First-principles data

Task: estimate the B3LYP-D4/C-PCM with no outer waters result for aqueous [Mn(NO3)2(H2O)4] (pentagonal bipyramidal, sextet, ligand bound by 3 O; ligand, in any protonation state: nitrate).
Answer: d_min(Mn–O_ligand) 2.319 Å, longest Mn–O_L bond length 2.413 Å, minimum Mn–O(H2O) bond distance 2.195 Å and longest Mn–O(aqua) distance 2.258 Å